First-principles data

With DFT (r2SCAN), we obtain for the sodium neptunium oxide Na5NpO6 (space group C2/m) (temp. 300 K) a third-order force as a percentage of the second-order force for classical thermal displacements of 18, a percentage share of four-phonon interactions in the scattering of heat-conducting phonons of 17 and a percentage of κ_lat carried by phonon coherences of 11.